Simulation summary

adsorbate-free In$_2$O$_3$(111) in the bixbyite structure, N atom (bonded to 2 H and C, and to In of the surface; donating an H bond to O) of intact adsorbed aniline, at a coverage of 0.56/nm² / r2SCAN ΔSCF on r2SCAN+rVV10 geometries (remark: not checked against measurements) / N 1s core-level shift (CLS) referenced to N bonded to 2 H and C in a free aniline molecule 0.15 eV / initial-state part of the N 1s shift (relative to N bonded to 2 H and C in gaseous aniline) 1.71 eV / final-state (screening) part of the N 1s shift (relative to N bonded to 2 H and C in gaseous aniline) -1.56 eV
CH$_3$OH* → CH$_2$OH* + H*, Al/Cu-terminated θ-CuAl$_2$(101) / rev-vdW-DF2 (remark: not checked against measurements) / reaction energy for separately adsorbed reactants and products 0.32 eV
amorphous Ta3N5, reaction Ta-N + NH3 → Ta-NH2 + H-N of one molecule with one Ta-N bond, at one 1.97 Å bond picked for a low transition state, with the attacked Ta bonded to 5 N, and the leaving N to 3 Ta at angles of 100° and 135° to the bond / rev-vdW-DF2 on r2SCAN+rVV10 geometries (remark: barely checked against measurements; a learned potential made the glass; other bonds change too; probably about 0.2 eV too low, to judge by coupled cluster on molecules; the search is unsure in glasses with a metal; includes the molecule's move from another atom, where it may react more easily; the attacked bond doesn't fully break) / E$_{TS}$ − E(lowest state of the molecule beside the bond) 0.54 eV
A-type lanthana, interstitial boron atom, lowest-energy state along the hop path / r2SCAN (remark: a rival form or path lies close; the supercell may bias an open shell's anisotropy; not checked against measurements) / lowest eigenvalue of the elastic dipole tensor in charge state -1, with the Fermi level at the VBM (positive for lattice expansion) 16.0 eV / intermediate principal value of the elastic dipole tensor (positive = expansive) for charge state -1, Fermi level at the VBM 17.8 eV / largest principal value of the elastic dipole tensor in charge state -1 with the Fermi level at the VBM (positive for lattice expansion) 20.2 eV
MoCl$_4$F + HF → MoCl$_3$F$_2$ + HCl (gas-phase protonolysis) / r2SCAN-D4//ωB97X-D3(BJ) (remark: the same calculation in ωB97M-V missed its lab check on transition metals' reaction enthalpies) / 298 K reaction enthalpy -13.2 kJ mol⁻¹
3C-SiC [F-43m], Ag on Si's site, in its lowest form at each charge / HSE06 (remark: not checked against measurements) / (+/0) charge transition level above the VBM 0.40 eV / pressure coefficient of the energy separation from the VBM up to the (+1/0) level 4 meV/GPa / pressure derivative of the (+1/0) level depth below the conduction-band minimum -6 meV/GPa
SiHCl$_3$* → SiHCl$_2$* + Cl* on CoSi$_2$(111), Si-terminated, 3.6 CO nm⁻² precoverage, surface cell area 1.12 nm² / r2SCAN+rVV10//rev-vdW-DF2 (remark: the same calculation in rev-vdW-DF2 missed its lab check on clean surfaces' barriers) / activation barrier relative to the adsorbed reactant 1.54 eV / reverse activation energy relative to the separately adsorbed products 1.97 eV / apparent activation energy relative to the gas-phase reactant 1.05 eV / change in transition-state energy from the clean surface, with both energies relative to the gas 0.46 eV
wurtzite zinc oxide, substitutional iridium on the zinc site, charge +2, spin 1/2, about Cs symmetry, nucleus: O with 4 Zn at 1.94 to 1.98 Å, 5.05 Å from the atom with the most spin, mean of 2 alike / HSE06 (remark: sensitive to the k-mesh) / ¹⁷O quadrupolar coupling constant C$_Q$ -0.41 MHz / η$_{EFG}$ 0.17 / Voronoi atomic spin population ρ 0.005 electrons / site-projected net spin of p character (PAW sphere) 0.004 electrons
gas-phase protolysis Co(tmeda)Cl2 + (CH3)3CNH2 → Co((CH3)3CNH)(tmeda)Cl + HCl, tmeda: tetramethylethylenediamine / collision-limit rate theory on PBE0-D3(BJ)//ωB97X-D3(BJ) (remark: the same calculation in ωB97M-V missed its lab check on rates; no saddle was found, and the real rate may be far lower) / upper bound on log10(k$_∞$/cm³ molecule⁻¹ s⁻¹) at 100 °C -29.4 / upper bound on log10(k$_∞$/cm³ molecule⁻¹ s⁻¹) at 200 °C -25.5 / upper bound on log10(k$_∞$/cm³ molecule⁻¹ s⁻¹) at 300 °C -23.0 / upper bound on log10(k$_∞$/cm³ molecule⁻¹ s⁻¹) at 400 °C -21.2
uncoated RuAl(110) substrate, ordered monolayer of the phosphonic acid C12H27O3P (R-PO(OH)2 → RPO3H* + ½ H2, R = dodecyl), packing density 3.99 molecules/nm², 1 per supercell / rev-vdW-DF2 (remark: this kind of calculation missed its lab check; r2SCAN+rVV10's magnetism here may be an artefact; such changes were mostly too negative) / overlayer-induced change in work function ΔW -1.78 eV
macedonite (PTO), substitutional phosphorus on the oxygen site, at the 2c position, 2 × Ti at ⟨d⟩ = 1.97 Å / r2SCAN with HSE06 band edges (remark: this method missed its lab check on levels) / zero-phonon line (ZPL) for electron capture at q = 0 1.65 eV / lattice relaxation energy for electron capture by the 0 charge state 0.54 eV / mean phonon energy E$_{ph}$ for capture of an electron by the 0 charge state 52 meV / Huang–Rhys factor S (lower bound, electron capture, q = 0) 10.4 / classical electron capture barrier ΔE$_b$ (initial charge 0) 0.56 eV / emission FWHM at 300 K for electron capture in charge state 0 0.45 eV
θ-aluminum oxide, silicon–silicon complex (Si$_{\mathrm{Al}}$–Si$_{\mathrm{Al}}$), q = +1, S = 1/2, at the Al site with 4 O neighbors (avg. 1.77 Å) and the Al site with 4 O neighbors (avg. 1.77 Å), approximately Cs symmetry / HSE06 (remark: this charge is never the stable one) / total aluminum spin population 0.05 electrons / total oxygen spin population 0.42 electrons / total silicon spin population 0.53 electrons
α-cristobalite SiO2(101) with 4.9 single silanols per nm², band of the skeletal bend at CH bonded to two C and Hf (the lower in wavenumber of 2 such; 2 modes per cell) at the reacting site after the step O-Hf(C5H5)(NMe2)(OH)* + H2O → O-Hf(C5H5)(OH)2* + HNMe2 (earlier: HfCp(NMe2)3 binds at O-H and loses NMe2 as HNMe2, then H2O replaces the grafted group's NMe2 with OH, releasing HNMe2), 1.6 nm² cell / rev-vdW-DF2 (remark: not checked against measurements; the product may have lower forms) / per-cell infrared absorption intensity for light polarized normal to the surface 0.5 km/mol
amorphous Ta2O5, reaction Ta-O + HBr → Ta-Br + H-O of one molecule with one Ta-O bond, at one 1.93 Å bond picked as typical, with the attacked Ta bonded to 5 O, and the leaving O to 2 Ta at an angle of 135° to the bond / r2SCAN on r2SCAN+rVV10 geometries (remark: the same calculation in r2SCAN+rVV10 missed its lab check on reaction energies; a learned potential made the glass; other bonds change too; the search is unsure in glasses with a metal; the molecule falls apart with next to no barrier; the attacked bond doesn't fully break; includes a lasting rearrangement of the glass) / reaction energy ΔE referenced to the isolated molecule and the bare glass, negative if favorable 1.99 eV
amorphous In-Ga-Zn-O (In:Ga:Zn = 3:2:1), Ga atom (bonded to 4 O at 1.83 to 1.93 Å), melt-quench model no. 3, without defects / r2SCAN with semicore states (remark: such values missed their lab check; a learned potential made the glass) / quadrupole interaction constant C_Q of the ⁷¹Ga nucleus 23.3 MHz
N_Si defect near the polar-face SiO$_2$/4H-SiC interface, in 4H-SiC, 0.6 Å from C-face SiO$_2$/4H-SiC(000$\bar{1}$) interface 2, site coordinated by 4 C / r2SCAN (remark: one site in one model; one charge is only metastable; includes a wider rearrangement of the stack; its depth differs with its charge; the same calculation in HSE06 missed its lab check) / trap energy E$_T$ − E$_V$ for the +3/+2 transition, with E$_V$ of 4H-SiC -1.77 eV / trap energy E$_T$ − E$_V$ for the +2/+1 transition, with E$_V$ of 4H-SiC -1.15 eV